r2SCAN+rVV10 predicts that a gain peak (mostly the Si-H stretch of SiH bonded to three Si) in the infrared difference spectrum (after less before, reacting groups only, field normal to the surface, 20 cm-1 line width) of the step BH3(g) → BH2* + H* (at two neighbouring top atoms (bare Si and bare Si)) on otherwise H-covered Si(111) (1.2 nm² cell) (remark: the product may have lower forms) has a vibrational frequency in the harmonic approximation of 2149 1/cm.

rev-vdW-DF2 gives the band of the umbrella of CH3 bonded to Si (the higher in wavenumber of 2 such; 2 modes per cell) at the reacting site after the step O-H* + HfCl4 → O-HfCl3* + HCl on trimethylsilylated α-cristobalite SiO₂(101) (2.4 OSiMe3/nm², 2.4 OH/nm²) (1.6 nm² cell) (remark: such values missed their lab check in r2SCAN+rVV10; one of several forms of this termination; the product may have lower forms) an intensity-weighted centroid of the harmonic frequencies of 1240 1/cm.

DFT-PBEsol predicts that the band of the C-H stretch of CH3 bonded to Si (the lower in wavenumber of 2 such; one mode per cell) at the reacting site after the step SiMe3(NMe2) → SiMe3* + NMe2* on bare β-Si3N4(0001) (1.5 nm² cell) (remark: such values missed their lab check in r2SCAN+rVV10; the product may have lower forms) has a vibrational frequency in the harmonic approximation of 2932 1/cm.

DFT-PBEsol predicts that the band of the O-H stretch of weakly hydrogen-bonded OH bonded to two Al (the lower in wavenumber of 2 such; one mode per cell) at the reacting site after the step O-SiMe3* + Al2Me6 → O-Al2Me5* + SiMe4 (earlier: SiMe3(NMe2) binds at O-H and loses NMe2 as HNMe2) on hydroxylated α-Al₂O₃(0001) slab bearing 15.3 bridging OH per square nanometer of surface (1.4 nm² cell) (remark: such values missed their lab check in r2SCAN+rVV10; the product may have lower forms) has a vibrational frequency in the harmonic approximation of 3637 1/cm.

DFT-PBEsol predicts that the band of the up-and-down vibration of H bonded to three Mo (mixed with the in-plane vibration of H bonded to three Mo; one mode per cell) at the reacting site after the step SiH4 → SiH3* + H* on bare Mo(110) (1.1 nm² cell) (remark: such values missed their lab check in r2SCAN+rVV10; the product may have lower forms) has a vibrational frequency in the harmonic approximation of 1226 1/cm.

r2SCAN+rVV10 gives the band of the O-H stretch of hydrogen-bonded OH bonded to two Hf (2 modes per cell) at the reacting site before the step O-H* + Si(nPr)Cl3 → O-Si(nPr)Cl2* + HCl on hydroxylated m-HfO₂(1̄11) (2.3 terminal OH and 2.3 μ-OH per nm²) (1.3 nm² cell) (remark: such values missed their lab check in r2SCAN+rVV10) an intensity-weighted centroid of the harmonic frequencies of 3110 1/cm and a harmonic band position after H → D exchange of 2269 1/cm.

PBEsol at r2SCAN's lattice gives Sn on C's site next to interstitial C in C [Fd-3m] (charge +1, Cs symmetry, local vibrational mode: the highest of 4 found about its light atoms) (remark: the defect has a further local mode, which wasn't calculated) a vibrational frequency in the harmonic approximation of 1905 1/cm.

rev-vdW-DF2 predicts that the band of the W-F stretch of F bonded to W (the higher in wavenumber of 2 such; one mode per cell) at the reacting site before the step O-H* + O-WF5* → (O)2WF4* + HF (earlier: WF6 binds at O-H and loses F as HF) on a-InGaZnO₄ terminated by OH at an areal density of 6.9 nm⁻² (1.2 nm² cell) (remark: such values missed their lab check in r2SCAN+rVV10; one small patch, and a learned potential made the glass) has a vibrational frequency in the harmonic approximation of 649 1/cm.

HSE06 at r2SCAN's lattice predicts that Cd_Ga–S_N in GaN (charge 0, Cs symmetry, local vibrational mode: the highest of 3, in a phonon gap) (remark: its lab check passed, but had no case like this) has a vibrational frequency in the harmonic approximation of 426 1/cm.

DFT-PBEsol predicts that the band of the bend of SH bonded to Ge (the higher in wavenumber of 2 such; one mode per cell) at the reacting site before the step S-H* + HfCl4 → S-HfCl3* + HCl on Ge(100)-(2×1), with one SH and one H on each dimer, and every SH on the same side of the row (1.3 nm² cell) has a vibrational frequency in the harmonic approximation of 739 1/cm.

r2SCAN+rVV10 gives the band of the rock of CH2 bonded to C and three Ru (one mode per cell) at the reacting site before the step ZnEt* → Zn* + Et* (earlier: ZnEt2 dissociates at its bond to Et) on clean (0001) surface of ruthenium (1.0 nm² cell) (remark: such values missed their lab check in r2SCAN+rVV10) a vibrational frequency in the harmonic approximation of 618 1/cm and a harmonic band position after H → D exchange of 464 1/cm.

HSE06 at r2SCAN's lattice predicts that C_Si–C_Si in 3C-SiC (3C polytype, charge +2, Cs symmetry, local vibrational mode: the highest of 6, mainly a stretch of C-C) (remark: the structure may be metastable in r2SCAN) has a vibrational frequency in the harmonic approximation of 1197 1/cm.